{"compound": "fluorinated monoclinic HfO2(001), with 7.6 bridging F per nm²", "system": "F atom (bonded to Hf of the surface; F-surface Hf 1.90 Å) of reacted NF3 (split into NO (with O from the slab, with no bond to the surface) and 3 × F (on Hf)), coverage 0.95 per nm²", "method": "PBEsol ΔSCF on r2SCAN+rVV10 geometries", "remark": "not checked against measurements; one of several forms of this termination; the surface is metastable, as it has a lower form; other products may be lower", "E_B(F 1s) − E_B(F 1s, F bonded to N in NF3 gas) [eV]": -5.02}